{"formula": "a free-standing (112) film of 8 cation layers cut from tetragonal (P42/nmc) HfO2", "case": "indexed on a 3.6 × 3.6 × 5.2 Å cell, with 3 H2O taken up on each face per 36 Å² cell", "xc": "r2SCAN+rVV10", "remark": "not checked against measurements; it may have no barrier to the lower form; some molecules are loosely bound and turn easily; sensitive to the arrangement of H; only metastable; the k-mesh can miss a band edge", "electron affinity measured from the bulk E_C to the mean of the two surface vacuum levels [eV]": 1.11}
{"formula": "a free-standing (101) film of 2 cation layers cut from tetragonal (P42/nmc) ZrO2", "case": "indexed on a 3.6 × 3.6 × 5.2 Å cell, bare", "xc": "HSE06 on r2SCAN+rVV10 geometries", "remark": "not checked against measurements; the k-mesh can miss a band edge", "electron affinity measured from the bulk E_C to the mean of the two surface vacuum levels [eV]": 2.61}
{"formula": "Pca2_1 Hf0.5Zr0.5O2 (100) slab in vacuum (6 cation layers)", "case": "P ∥ c, alternating Hf/Zr planes, ε_biaxial = +1.5%, clean", "xc": "HSE06 on r2SCAN+rVV10 geometries", "remark": "not checked against measurements; it may have no barrier to the lower form; only metastable; the k-mesh can miss a band edge", "electron affinity (EA) based on the bulk conduction band edge, on the face with positive polarisation charge [eV]": 2.97, "depth of the bulk conduction band minimum below the vacuum level of the negative polar face [eV]": 3.14}